DFT results

- alpha-quartz silica [P3_221], nearest-neighbor C_Si–Na_i pair, charge 0, C1 symmetry, local vibrational mode: the highest of 2, mainly a stretch of O-C: RPBE at r2SCAN's lattice (remark: its lab check passed, but had no case like this) harmonic vibrational wavenumber 1307 1/cm
- Si(111), with one H on each top Si atom, band of the Si-H stretch of SiH bonded to three Si (one mode per cell) at the reacting site before the step Si-H* + HfCl4 → Si-HfCl3* + HCl, 1.2 nm² cell: rev-vdW-DF2 ω_harm 2070 1/cm